Computed values

crystal	system	method	mean length of its Mo–Mo bonds with the surface prior to the kick [Å]	Mo–Cl bond length to the surface before the recoil [Å]	mean length of its Cl-Mo bonds to the surface before the kick [Å]	Mo-Cl bond length within the group before the kick [Å]	Σq_Bader of the group before the kick [e]	net atomic charge from Bader analysis of the Mo atom about to be kicked [e]
Cl/Mo(110) at a coverage of 7.2 atoms/nm²	recoil ejection of MoCl from the surface, kick along the outward normal to the entire MoCl group with the ligands it shares with neighbours, 10 Mo–Mo, 1 Mo–Cl and 2 Cl–Mo surface bonds, Mo 1.90 Å beneath the top atom, cell area 0.84 nm², 0 K	r²SCAN	2.90	2.67	2.52	2.68	-0.34	0.24